- W (110), bare, tetrakis(dimethylamido)hafnium adsorbed on a full inhibitor layer of trimethoxy(propyl)silane (bound by Si(nPr)(OMe)3 → SiC5H13O2* + CH2O* + ½ H2; 2.0 per nm²), less one molecule per cell,, simulation cell cross-section 1.48 nm²: transition-state theory on rev-vdW-DF2//r2SCAN+rVV10 (remark: not checked against measurements; the reference layer relaxed to a lower form; with estimated vibrations) kB T² d ln k_des/dT for molecular desorption at 250 °C 1.63 eV, log10 of the molecular desorption rate constant in s⁻¹ at 150 °C 4.2, log10 of the molecular desorption rate constant in s⁻¹ at 250 °C 8.0, log10 of the molecular desorption rate constant in s⁻¹ at 350 °C 10.5